Computed values

## Ga6N2P3As (P3m1, #156), +3% (0001) biaxial strain, out-of-plane dimension fixed
r²SCAN-L results
calculated band gap: 0.00 eV

## Pd2AgSn2 (P-3m1, #164)
PBEsol results
density of states within about 0.2 eV of the Fermi level: 0.304 states/eV per atom

## NbGa (Cmcm, #63), (010) plane strained biaxially by -1%
HSEsol results
remark: doubtful: the average over energy may be far from the value at the Fermi level itself, and can even change the other way
density of states within about 0.2 eV of the Fermi level: 0.187 states/eV per atom

## Ti4WC4 (I4/m, #87)
LDA results
density of states within about 0.2 eV of the Fermi level: 0.443 states/eV per atom

## strontium stannate (Cmcm, #63)
r²SCAN+D3(BJ)-ATM results
lowest optical phonon at the zone centre (negative if imaginary): 93.95 cm⁻¹
mean electronic relative permittivity: 3.932
long-wavelength refractive index (mean over directions): 1.983

## ZrAgSn (F-43m, #216)
PET-OMat-S (machine-learned potential) results
remark: without LO-TO splitting
highest zone-center phonon: 175 cm-1

## IrCu2 (C2/m)
r2SCAN results
formation energy: 0.17 eV/atom

## In4PSb3 (R3m), -4.5% biaxial strain in the (0001) plane
r2SCAN results
lattice constant a: 4.320 Å
lattice constant c: 45.62 Å
density: 5.781 g/cm³
mean distance to the nearest neighbour: 2.679 Å
shortest distance from Sb to its first shell of neighbours: 2.743 Å
longest distance from Sb to its first shell of neighbours: 2.831 Å

## Na2YInI6 (R3)
PBEsol results
electron effective mass: 0.88 m_e

## Li2InBiTe4 (P2/m, #10)
PBEsol results
bulk modulus: 34 GPa

## Fe2Mn5CoAl4 (I4mm, #107)
r²SCAN+rVV10 results
magnetic moment: 1.88 μB/atom

## ordered Sn0.125Ge0.125Si0.75 (Amm2, #38)
HSE06 results
remark: doubtful: it includes the strain energy of another functional's geometry
formation energy: 0.08 eV/atom